Computed values

compound, space group, case, theory, remark, result
step with initial state cyclo[CCCH2CH2CHCCH2CH]* and final state CCH2CH2CHCCH2CHC* on Ir (211), -, -, rev-vdW-DF2, -, C-C distance in the transition state (breaking bond) 1.93 Å; magnitude of the transition state's imaginary frequency (rigid slab) 526 cm-1; net Bader charge on the adsorbate in the transition state -0.59 e; zero-point correction to the forward barrier -0.06 eV
"methylated amorphous SiO2 (a model of SiOCH), with 2.8 Si-CH3 and 1.4 OH per nm²", -, "reaction C-H* + RuO4 → C-(RuO4·H)* at a full inhibitor layer of butyltrihydroxysilane (bound by Si(nBu)(OH)3 → SiC4H11O3* + H*; 2.8 per nm²), 1.45 nm² cell, gas at 10 Pa", transition-state theory on ωB97M-V//r²SCAN+rVV10, not checked against measurements; an unconfirmed saddle; one patch of a glass that a learned potential made; the slab may have a lower form; with estimated vibrations, log10 of the rate constant of the reaction from the adsorbed state in s⁻¹ (250 °C) -1.8
"Ge(100)-(2×1), with one OH and one H on each dimer, and every OH on the same side of the row", -, "gain peak (mostly the N-C stretch of CH3 bonded to N; the lower in wavenumber of 2 such) in the infrared difference spectrum (after less before, reacting groups only, field normal to the surface, 20 cm-1 line width) of the step O-H* + Hf(NEtMe)4 → O-Hf(NEtMe)3* + HNEtMe, 1.3 nm² cell", r²SCAN+rVV10, the product may have lower forms, harmonic wavenumber 1140 cm-1
Pb2ZrTiO6, R3m, Hf substitutional on Ti, r²SCAN with HSE06 band edges, -, highest stable charge 1 e; lowest stable charge 0.00 e
amorphous Al2O3 surface bearing 7.2 OH groups per nm², -, "pyrrole adsorbed, 1.11 nm² cell", r²SCAN+rVV10, includes a surface proton's move; one patch of a glass that a learned potential made; the slab has a lower form, shortest distance from the molecule's H to the surface's O 1.87 Å; net Bader charge of the adsorbed molecule 0.02 e
C, Fd-3m, "substitutional N impurity, in its lowest form at each charge", DFT-HSE06, -, "change in formation energy at a hydrostatic volume change of -1.5% (charge -1, Fermi level at the valence band top) 104 meV; change in formation energy at a hydrostatic volume change of +1.5% (charge -1, Fermi level at the valence band top) -103 meV; change in formation energy at -2% biaxial strain in the (001) plane in the most favourable orientation (charge -1, Fermi level at the valence band top) 65 meV; change in formation energy at +2% biaxial strain in the (001) plane in the most favourable orientation (charge -1, Fermi level at the valence band top) -530 meV; change in formation energy at -1% strain under uniaxial stress along [110] in the most favourable orientation (charge -1, Fermi level at the valence band top) -109 meV; change in formation energy at +1% strain under uniaxial stress along [110] in the most favourable orientation (charge -1, Fermi level at the valence band top) -247 meV"
the aqueous cleavage of the Si-C bond of SiF3-CH(SiH3)2 (a cluster model of SiC or SiCO) by F⁻, -, "3 further explicit waters, etchant at 1 mol/L, associative path", r²SCAN-D4/SMD//B3LYP-D4, this method missed its lab check, "Gibbs energy barrier at 25 °C (largest rise from the reactants or any minimum reached first, even off the path) 102.7 kJ/mol; log10 of the Eyring rate per bond in s⁻¹ (25 °C, 1 mol/L of etchant) -5.2"
cleavage of the AlCl2–SiH3O bond in gas-phase AlCl2(OSiH3), -, -, B2GP-PLYP-D3(BJ)//ωB97X-D3(BJ), not checked against measurements, bond dissociation energy at 0 K 5.75 eV